Within LDA, a (001) slab of SrMgGe₃ (strontium magnesium germanide) in Cmcm (4.0 Å slab) (remark: doubtful: it includes the strain energy of another functional's geometry) is found to have a surface energy of 0.84 J/m².